DFT results

According to HISS, USiS (P4/nmm, No. 129) (+2.4% biaxial (001) strain at constant perpendicular cell length) has a largest on-site spin moment of 1.868 μ_B.

According to MACE-MPA-0 (machine-learned potential), VAu<sub>3</sub> (I4/mmm, No. 139) (remark: not the ground state) has a lowest Γ-point phonon frequency excluding acoustic modes (imaginary reported as negative) of 78.99 cm^-1.

At the PBEsol+D3 level, Cd<sub>2</sub>GeO<sub>4</sub> (cadmium orthogermanate) (Pbam, No. 55) (remark: doubtful: it includes the strain energy of another functional's geometry) shows a formation energy from the elements of -1.46 eV atom⁻¹.

According to r2SCAN+D3(BJ), C<sub>10</sub>H<sub>8</sub>As<sub>3</sub>O<sub>6</sub>Nb (C2, No. 5) (remark: doubtful) has a reciprocal of the direction-averaged inverse hole effective mass of 6.576 m_e.

At the SCAN+rVV10 level, MnP-type tungsten phosphide (under +5.4% shear between [001] and [100]) shows a density of states within about 0.2 eV of the Fermi energy of 0.361 states/eV per atom.

According to r2SCAN+D3(BJ), C<sub>8</sub>H<sub>6</sub>N<sub>2</sub>O<sub>2</sub>Se<sub>4</sub> (P-1, No. 2) (pressure: 1.5 GPa) has a volume per atom of 11.9 Å^3/atom.

According to HSE06+D3, SnO (Cmce) (at 4 GPa) has a computed direct band gap of 2.199 eV and a reciprocal of the direction-averaged inverse hole effective mass of 0.716 m_e. Experiment gives SnO (P4/nmm) at ambient pressure a smallest direct gap of 2.27 eV.

According to DFT-PBEsol, Ta<sub>2</sub>Ag<sub>9</sub>Ni (I4/mmm, No. 139) (ordered, space group I4/mmm, 67% unlike pairs) has a density of states within about 0.4 eV of the Fermi energy of 1.024 states/eV per atom, a spin polarization ratio near the Fermi energy of 12.81 %, a largest on-site spin moment of 1.029 μ_B and an E − E(P4/mmm ordering) of 22.74 meV/atom.

According to SevenNet-l3i5+D3(BJ) (machine-learned potential), Mg2TlSbN4 (Pmn21) has a volume per atom of 14.3 Å^3/atom.

According to DFT-HSE06, Nb<sub>4</sub>Mo<sub>2</sub>Si<sub>3</sub>Ge (Cm, No. 8) (remark: doubtful: it includes the strain energy of another functional's geometry) has an E − E(Amm2 ordering) of 1.415 meV/atom.

At the DFT (LDA) level, RuSe<sub>2</sub> (ruthenium diselenide) (P6<sub>3</sub>/mmc, No. 194) shows a density of states within about 0.2 eV of the Fermi energy of 1.020 states/eV per atom.

According to DFT-r2SCAN, YPd<sub>5</sub>Se (P4/mmm, No. 123) has a volume per atom of 17.3 Å^3/atom.